Simulation summary

Task: estimate the DFT-HSE06 result for orthorhombic CuLuPbSe3 (space group Cmcm, orthorhombic).
Answer: V/N 23.7 A^3/atom

Q: What does DFT-r2SCAN give for monoclinic WUCr2O8 (space group P2, monoclinic)?
A: The V/N is 11.3 A^3/atom.

Task: estimate the DFT-PBE result for monoclinic AlLiKF5 (space group C2/c, monoclinic).
Answer: V/N 13.5 A^3/atom

Task: estimate the r2SCAN+rVV10 result for tetragonal SnHgNa2Se4 (space group I-42m, tetragonal).
Answer: V/N 30.2 A^3/atom